Computed values

Calculations on atomic I adsorbed on Si-terminated C54-TiSi2(111) precovered with 1.7 C6H6 per nm² (surface cell area 1.82 nm²) with rev-vdW-DF2 yield a net Bader charge of the adsorbate of -0.46 e, a Δφ on adsorption of 0.17 eV and a wavenumber of the stiffest harmonic adsorbate mode of 88 cm⁻¹.